Simulation summary

DFT (LDA) gives InCuZnMgS₄ (space group I4̄, no. 82) (remark: doubtful) a mean electronic relative permittivity of 7.060 and a long-wavelength refractive index (mean over directions) of 2.657.